Within RPBE//r2SCAN+rVV10, the etch step O2(g) → O (on 1 Ir) + O (on 3 Ir) (O2 breaking its O-O bond) on uncovered Ir(111) surface (1.02 nm² cell) (remark: not checked against measurements) is found to have a binding energy of the reactant on the surface before reaction (negative if bound) of -0.71 eV. Within ωB97M-V//ωB97X-D3(BJ), gaseous RuFCl3⁻ (anion of: trichlorofluororuthenium) is found to have a ground-state spin multiplicity (2S + 1) of 4. Within r2SCAN+rVV10, the etch step CHF3(g) → CHF2 (on 1 Mg and 1 O) + F (on 1 Mg) (CHF3 breaking its C-F bond) on bare MgO(100) (1.41 nm² cell) is found to have a scissile F–C bond length in the transition structure of 1.83 Å and a lower limit for the imaginary reaction-coordinate frequency of the activated complex of 440 1/cm. the gas-phase reaction Mo(cyclo[CH2CHCHCHCHCHCH])(CO)2 + SiH3OH → MoH(cyclo[CH2CHCHCHCHCHCH])(OSiH3)(CO)2 (second reactant: a molecular model of a lone silanol, in its smallest model; surface modeled: silica) was studied in transition-state theory with Eckart tunneling on PBE0-D3(BJ)//ωB97X-D3(BJ) (remark: not checked against measurements), where its common logarithm of the high-pressure limiting rate coefficient in cm³ molecule⁻¹ s⁻¹ at 100 °C equals -15.2, its common logarithm of the high-pressure limiting rate coefficient in cm³ molecule⁻¹ s⁻¹ at 200 °C equals -15.2, its common logarithm of the high-pressure limiting rate coefficient in cm³ molecule⁻¹ s⁻¹ at 300 °C equals -15.2 and its common logarithm of the high-pressure limiting rate coefficient in cm³ molecule⁻¹ s⁻¹ at 400 °C equals -15.1. the aqueous cleavage of the Si-N bond of Si(NHSiH3)3-NH2 (a cluster model of silicon nitride) by water (helped by HF) (3 further explicit waters, etchant at 1 mol/L, associative path) was studied in PBE0-D3(BJ)/SMD//B3LYP-D4 (remark: this method missed its lab check; ωB97M-V's Si-N barriers are far below those from measured etch rates), where its Gibbs free energy barrier at 25 °C (largest rise from the reactants or any preceding minimum, including off-path minima) equals 78.2 kJ mol⁻¹ and its log10 of the per-bond transition state theory rate in s⁻¹ at 25 °C in 1 M etchant equals -0.9. gaseous Sb(OEt)⁻ (anion of: ethoxoantimony) was studied in ωB97M-V//ωB97X-D3(BJ), where its ground-state spin multiplicity (2S + 1) equals 2. platinum cluster (n = 6) on a bare alpha-phase Al2O3(0001) substrate (unreacted with the surface) was studied in rev-vdW-DF2 (remark: the same calculation in r2SCAN+rVV10 missed its lab check; the flat form may be barely stable, or a saddle; the flat form isn't level), where its energy of the heaped or upright form less the flat-lying form equals -0.13 eV. BBB(a) → B2(a) + B(a) on the Al-terminated (001) face of θ-CuAl2 was studied in optB88-vdW//rev-vdW-DF2 (remark: not checked against measurements), where its reaction energy for separately adsorbed reactants and products equals 0.13 eV. the gas-phase reaction ZnH(nPr) → Zn + C3H8 was studied in ωB97M-V//PBE0-D3(BJ) (remark: not checked against measurements), where its ΔH_rxn at 298 K equals -44.7 kJ mol⁻¹, its ΔGr at 298 K and 1 bar equals -74 kJ mol⁻¹, its ΔGr at 500 K and 1 bar equals -94 kJ mol⁻¹ and its ΔGr at 700 K and 1 bar equals -113 kJ mol⁻¹. One impact of a neutral 50 eV Ar atom on bare Si0.5Ge0.5(100), with buckled dimers (p(2×2)) (incident at 75° from the normal, on a line that passes 1.98 Å from Ge at the top and 1.95 Å from Si 0.9 Å below the top, slab at 0 K, depths below the host's highest atom, negative above it) was studied in r2SCAN molecular dynamics (remark: one trajectory, not a mean), where its E_kin,proj(t = 0.8 fs) equals 50.02 eV, its E_kin,proj(t = 5 fs) equals 49.95 eV, its E_kin,proj(t = 9.2 fs) equals 49.62 eV, its E_kin,proj(t = 13.4 fs) equals 48.67 eV, its E_kin,proj(t = 17.7 fs) equals 47.26 eV and its E_kin,proj(t = 22 fs) equals 46.75 eV. Within transition-state theory on rev-vdW-DF2//r2SCAN+rVV10, the reaction MoCl5 → MoCl4* + Cl* at a full inhibitor layer of acetylacetone (enol) (bound by Hacac → C5H7O2* + ½ H2; 3.3 per nm²) on Mo (110), bare (1.54 nm² cell, gas at 10 Pa) (remark: not checked against measurements; each molecule is taken to wait as the bound ion; from a constrained structure, not a true saddle; the adsorbed precursor is ionized, so this holds only at about one per cell; the top may be a constrained point on the way into the layer; with estimated vibrations) is found to have a log10 of the first-order rate constant for reaction of the adsorbed species, in s⁻¹, at 400 °C of 3.2. Within DFT-r2SCAN, Ti on La's site in hexagonal La2O3 in P-3m1 (charge +1, atom: O with 5 La at 2.43 to 2.81 Å, 3.5 Å from the defect) is found to have an O Bader charge q (ground state) of -1.41 e and a Bader charge difference Δq of O (defective minus pristine crystal) of 0.03 e. Within spin-polarized r2SCAN+rVV10 on geometries relaxed without spin, a ferroelectric Pca2_1 Hf0.5Zr0.5O2(001) film sandwiched between Ti-terminated TiB2(0001) electrodes under short-circuit conditions (8 cation planes thick, ordered alloy, AlB2-type TiB2 strained to fit the film, abrupt single-domain model, polarization counted from cubic fluorite) (remark: the same calculation in HSE06 missed its lab check; a band edge is near the Fermi level in r2SCAN+rVV10, so carriers may spill into the film) is found to have an electron Schottky barrier height with polarization pointing away from the interface of 0.80 eV, an electron barrier height for polarization directed toward the interface of 0.17 eV, a hole Schottky barrier height with polarization pointing away from the interface of 3.78 eV and a hole Schottky barrier height with polarization pointing toward the interface of 4.42 eV. Within RPBE ΔSCF on r2SCAN+rVV10 geometries, an F atom (bonded to Al and Ru of the surface; one of 2 alike) of reacted SF6 (split into F3S (on Ru), 2 × F (on Al and Ru) and F (on Al)) on pristine RuAl(110) (coverage 1.00 per nm²) (remark: its lab check passed, but had no case like this; other products may be lower) is found to have a F 1s core-level binding energy (CLBE, Fermi-level reference, aligned to one measured peak) of 683.91 eV. Within PBE0-D3(BJ)/SMD//B3LYP-D4, the aqueous reaction of water with the GaAs model cluster Ga(OH)2(H2O)-AsH2 that breaks the Ga–As bond (3 further explicit waters, in pure water, hydrolysis) (remark: this method missed its lab check; no saddle was found, so a constrained structure stands in for it; includes the metal's uptake of water; the metal may hold too few waters) is found to have a free energy of the second transition state (Ga–As bond breaking) relative to the isolated reactants at 25 °C of 92.6 kJ mol⁻¹. Ta(NMe2)5 adsorbed on bare β-Ga2O3(010) (coverage 0.73 per nm², intact) was studied in r2SCAN+rVV10 (remark: partly dissociated, with a bond stretched by over 18%; the surface is metastable, as it has a lower form; at best metastable, as a reacted form is lower in r2SCAN+rVV10), where its Bader net charge on the adsorbed molecule or its fragments equals 0.30 e and its vacuum energy level shift on adsorption equals -1.76 eV. Within ωB97M-V//ωB97X-D3(BJ), the gas-phase dissociation PhPO3H2 → C6H6O3P (SMILES [O]P(=O)(O)c1ccccc1) + H (parent molecule: phenylphosphonic acid) (remark: not checked against measurements) is found to have a ΔE_diss(0 K) of 4.85 eV. The point defect F_{O} in wurtzite ZnO (charge +1, no free-carrier scattering, 1e20 defects/cm³) was studied in HSE06 (partly with r2SCAN force constants) + T-matrix and Boltzmann transport (remark: the same calculation in r2SCAN missed its lab check on dopants that give free carriers; the longest shear waves are probably too slow), where its average phonon-defect relaxation rate 1/τ at 0.5 THz, mass mismatch only equals 2.2e-05 ns⁻¹ and its average phonon-defect relaxation rate 1/τ at 1 THz, mass mismatch only equals 0.00032 ns⁻¹. The reaction Hf(NMe2)4 → C8H23HfN4* + H* (by C-H scission; Hf(NMe2)4 = tetrakis(dimethylamido)hafnium) on bare CoSi2(111), ending in a Si-Co-Si trilayer (1.10 nm² cell, gas at 10 Pa) was studied in transition-state theory on rev-vdW-DF2//r2SCAN+rVV10 (remark: this method missed its lab check on sticking probabilities; with estimated vibrations), where its Arrhenius parameter Ea for the rate constant from the adsorbed state at 250 °C equals 1.16 eV, its log10 of the first-order rate constant for reaction of the adsorbed species, in s⁻¹, at 250 °C equals 2.0, its common logarithm of the rate coefficient for the reverse process (per second) at 250 °C equals 10.4 and its base-10 logarithm of the reactive sticking coefficient, 250 °C equals 0.0. A Ga atom (bonded to 4 O; 2.49 Å from the defect) at interstitial H (charge -1; as H on metal; nearest metals Ga at 1.6 Å, Ga at 2.5 Å, In at 2.7 Å, Ga at 3.2 Å and Ga at 3.8 Å) in underdense amorphous InGaZnO4 of density 5.24 g/cm³ was studied in HSE06 on r2SCAN geometries (remark: such values missed their lab check; a learned potential made the glass; usually not the lowest form at this charge), where its C_Q(⁷¹Ga) equals 14.4 MHz. Within HSE06-D3(BJ)//r2SCAN+rVV10 with a ωB97M-V cluster correction, the etch step (*Si)GeBr3 + HF(g) + H2O(g) → *SiH + GeBr3F(g) + H2O(g) (HF breaking the last Ge-Si back bond, with H2O as the proton's relay) on H-covered Si(111) with one adatom bound to each topmost Si (1.15 nm² cell) (remark: not checked against measurements) is found to have an E_coads (both molecules before reaction, negative when bound) of -0.74 eV, an E_rxn (non-interacting products minus non-interacting reactants) of 0.47 eV, a ΔE (separated reactants → adsorbed products) of -0.16 eV and an energy cost of releasing both volatile products from the surface into the gas phase of 0.63 eV. the reaction of H3O⁺(aq) with the SiCN model cluster Si(NH2)3-N(CH3)SiH3 that hydrolyzes the Si–N bond (3 further explicit waters, etchant at 1 mol/L, a second alternative to the lowest path found, associative path) was studied in ωB97M-V/C-PCM//B3LYP-D4 (remark: this method missed its lab check; ωB97M-V's Si-N barriers are far below those from measured etch rates), where its Gibbs energy of activation at 25 °C taken as the largest increase from the reactants or any preceding minimum equals 80.6 kJ mol⁻¹. Within DFT-r2SCAN, Zr on Hf's site at the I2 stacking fault on (0001) in Hf in P63/mmc (remark: this method missed its lab check) is found to have a change in fault energy per 1% of sites, estimated for a dilute random solid solution of -0.7 mJ/m². the gas-phase DEA channel Ge(OH)3 + e⁻ → Ge(OH)2⁻ + OH was studied in CCSD(T)//ωB97X-D3(BJ) (remark: not checked against measurements), where its thermochemical onset at 0 K equals 2.03 eV.